Simulation summary

| Crystal | System | Theory | Remark | ΔEB(O 1s, initial state) with respect to the pristine-film O average [eV] | ΔEB(O 1s, initial state) with respect to the same site in the defect-free cell [eV] |
|---|---|---|---|---|---|
| low-density amorphous structure of InGaZnO4 at 5.53 grams per cubic centimetre | O atom (bonded to 2 In and 2 Zn; 3.41 Å from the defect) at interstitial H (charge +1; as a hydroxyl; nearest metals In at 2.6 Å, In at 2.7 Å, Zn at 2.8 Å, Zn at 3.0 Å and In at 3.1 Å) | r2SCAN meta-GGA | not checked against measurements; a learned potential made the glass; without the cell's charged background, about 0.2 eV higher per unit of positive charge; with the core hole its sign may differ | 0.47 | 0.24 |